Computed values

1. Co solute at the Σ5(210)[001] STGB in fcc Rh, one Rh atom replaced by solute per 0.81 nm² of GB, 1.1 Å from the boundary plane: DFT-r2SCAN (remark: this method missed its lab check) segregation energy relative to a substitutional site in bulk Rh (negative = favorable segregation) -0.26 eV